DFT results

DFT (PBE) predicts that Zr₄CN₃ (Cmmm, no. 65) ((001)-plane biaxial strain: +0.75%) has a unit-cell edge length a of 6.594 angstrom, a cell parameter along the b axis of 9.318 angstrom, a c-axis lattice parameter of 3.256 angstrom, a theoretical density of 6.954 g cm⁻³, a nearest-neighbor distance averaged over all atoms of 2.312 angstrom and a smallest first-neighbour distance of nitrogen of 2.317 angstrom.
HSE06 hybrid DFT predicts that ordered SrZr₀.₅Ti₀.₅O₃ (Amm2, no. 38) (initial symmetry: Cm (No. 8)) has a calculated direct band gap of 4.863 eV.
DFT-LDA gives the tin platinum sulfide Sn₂PtS₆ (P3̄m1, no. 164) a B0 of 50 GPa.
PBE+D3(BJ) gives ordered AlTe₀.₅Se₀.₂₅S₀.₂₅ (P3m1, no. 156) ((0001)-plane biaxial strain: -1.5%) an average volume per atom of 26.0 Å³ per atom.